compound & space group & system & theory & remark & result \\
\hline
(10$\bar{1}$0)-oriented trigonal CN$_2$Zr$_3$ surface & #164 & 5.6 Å thick & DFT (PBEsol) & - & mean nearest-neighbour distance 2.079 angstrom; vertical distance between the film's topmost and bottommost nuclei 4.231 angstrom; minimum interatomic distance 2.031 angstrom \\
(110)-oriented monoclinic Mo$_5$W$_2$ surface & #12 & 8.7 Å thick & DFT (PBE) & - & mean nearest-neighbour distance 2.619 angstrom; vertical distance between the film's topmost and bottommost nuclei 7.697 angstrom; minimum interatomic distance 2.543 angstrom \\
(11$\bar{2}$0)-oriented trigonal ordered Mg$_{0.25}$Cd$_{0.5}$Zn$_{0.25}$S surface & #156 & 4.0 Å thick & DFT (PBEsol) & - & mean nearest-neighbour distance 2.350 angstrom; vertical distance between the film's topmost and bottommost nuclei 2.513 angstrom; minimum interatomic distance 2.245 angstrom \\
(11$\bar{2}$0)-oriented trigonal AlAsGa$_2$P$_2$ surface & #156 & 7.8 Å thick & DFT (PBEsol) & - & mean nearest-neighbour distance 2.350 angstrom; vertical distance between the film's topmost and bottommost nuclei 6.573 angstrom; minimum interatomic distance 2.318 angstrom \\
(010)-oriented monoclinic ordered In$_{0.8}$Al$_{0.2}$P$_{0.6}$As$_{0.4}$ surface & #8 & 4.2 Å thick & DFT (PBEsol) & - & mean nearest-neighbour distance 2.444 angstrom; vertical distance between the film's topmost and bottommost nuclei 3.083 angstrom; minimum interatomic distance 2.339 angstrom \\
(001)-oriented rock-salt lead selenide surface & - & 9.2 Å thick & DFT (PBEsol) & - & mean nearest-neighbour distance 2.957 angstrom; vertical distance between the film's topmost and bottommost nuclei 5.981 angstrom; minimum interatomic distance 2.924 angstrom \\
(10$\bar{1}$0)-oriented trigonal C$_3$Ta$_2$Zr surface & #164 & 8.4 Å thick & DFT (PBE) & - & mean nearest-neighbour distance 2.094 angstrom; vertical distance between the film's topmost and bottommost nuclei 7.091 angstrom; minimum interatomic distance 1.993 angstrom \\
(110)-oriented Heusler MnNi$_2$Sb surface & - & 4.2 Å thick & DFT-LDA & - & mean nearest-neighbour distance 2.443 angstrom; vertical distance between the film's topmost and bottommost nuclei 2.614 angstrom; minimum interatomic distance 2.409 angstrom \\
ZnSiN2 & P3m1 & (11-20) surface, 9.1 Å film & DFT (PBEsol) & - & mean nearest-neighbour distance 1.764 angstrom; vertical distance between the film's topmost and bottommost nuclei 8.275 angstrom; minimum interatomic distance 1.639 angstrom \\
MoSeS (molybdenum sulfide selenide) & - & two-dimensional (2D) nanosheet & DFT (PBE) & - & mean nearest-neighbour distance 2.453 angstrom; z$_{max}$ − z$_{min}$ of the atomic positions 3.448 angstrom; length of lattice vector a 5.625 angstrom; average distance from S to its 3 nearest neighbors 2.410 angstrom; average distance from Se to its 3 nearest neighbors 2.546 angstrom \\
Cd3Se2Te & P3m1 & (11-20) surface, 6.7 Å film & DFT (PBE) & - & mean nearest-neighbour distance 2.669 angstrom; vertical distance between the film's topmost and bottommost nuclei 5.139 angstrom; minimum interatomic distance 2.617 angstrom \\
Ge2SiC & R3m & (11-20) surface, 7.1 Å film & DFT-LDA & - & mean nearest-neighbour distance 2.054 angstrom; vertical distance between the film's topmost and bottommost nuclei 6.601 angstrom; minimum interatomic distance 1.912 angstrom \\
Ta$_2$C (tantalum hemicarbide) & - & slab cut parallel to the (11$\bar{2}$0) plane, approximately 8 Å thick, with Hf on the outermost Ta sites & DFT (PBEsol) & - & mean nearest-neighbour distance 2.137 angstrom; z$_{max}$ − z$_{min}$ of the atomic positions 6.284 angstrom; substituent–host NN distance in the slab 2.162 angstrom \\
AgCuSn & - & slab cut parallel to the (001) plane, approximately 13 Å thick, with Sb on the outermost Sn sites & DFT (PBEsol) & - & mean nearest-neighbour distance 2.685 angstrom; z$_{max}$ − z$_{min}$ of the atomic positions 9.961 angstrom; substituent–host NN distance in the slab 2.746 angstrom \\
(11$\bar{2}$0)-oriented trigonal ordered K$_{0.5}$Li$_{0.5}$NbSe$_2$ surface & #164 & 5.3 Å thick & DFT (PBEsol) & - & mean nearest-neighbour distance 2.604 angstrom; vertical distance between the film's topmost and bottommost nuclei 4.772 angstrom; minimum interatomic distance 2.436 angstrom \\
(101)-oriented tetragonal Co$_2$Cr surface & #139 & 9.5 Å thick & DFT (PBEsol) & doubtful & mean nearest-neighbour distance 2.359 angstrom; vertical distance between the film's topmost and bottommost nuclei 8.482 angstrom; minimum interatomic distance 2.337 angstrom \\
galena (lead(II) sulfide) & #225 & (110) surface plane, 6.3 Å thick & DFT (PBEsol) & - & mean nearest-neighbour distance 2.870 angstrom; vertical distance between the film's topmost and bottommost nuclei 3.945 angstrom; minimum interatomic distance 2.869 angstrom \\
SiYb & - & slab cut parallel to the (001) plane, approximately 8 Å thick, with Sb on the outermost Si sites & DFT (PBEsol) & - & mean nearest-neighbour distance 2.782 angstrom; z$_{max}$ − z$_{min}$ of the atomic positions 6.265 angstrom; substituent–host NN distance in the slab 2.646 angstrom \\
(100)-oriented monoclinic ordered Mg$_{0.8}$Zn$_{0.2}$O surface & #12 & 8.6 Å thick & DFT (r2SCAN) & - & mean nearest-neighbour distance 1.957 angstrom; vertical distance between the film's topmost and bottommost nuclei 7.667 angstrom; minimum interatomic distance 1.863 angstrom \\
wurtzite CuCl & P63mc & (10-10) surface, 6.6 Å film & DFT (PBE) & - & mean nearest-neighbour distance 2.261 angstrom; vertical distance between the film's topmost and bottommost nuclei 3.857 angstrom; minimum interatomic distance 2.216 angstrom \\
(001)-oriented rutile molybdenum dioxide surface & #136 & 6.4 Å thick & DFT (PBE) & doubtful: the cells may differ in a second way, such as a distortion that only some of them made, so their differences needn't come from the stated change & mean nearest-neighbour distance 1.872 angstrom; minimum interatomic distance 1.851 angstrom \\
MoFeCuMg & P4mm & (110) surface, 5.6 Å film & DFT (PBEsol) & - & mean nearest-neighbour distance 2.520 angstrom; vertical distance between the film's topmost and bottommost nuclei 4.505 angstrom; minimum interatomic distance 2.346 angstrom \\
MnFeB2 & Pmc21 & (010) surface, 8.1 Å film & DFT (PBEsol) & - & mean nearest-neighbour distance 1.922 angstrom; vertical distance between the film's topmost and bottommost nuclei 6.869 angstrom; minimum interatomic distance 1.704 angstrom \\
(11$\bar{2}$0)-oriented wurtzite aluminum arsenide surface & #186 & 8.0 Å thick & DFT (PBEsol) & - & mean nearest-neighbour distance 2.429 angstrom; vertical distance between the film's topmost and bottommost nuclei 6.461 angstrom; minimum interatomic distance 2.410 angstrom \\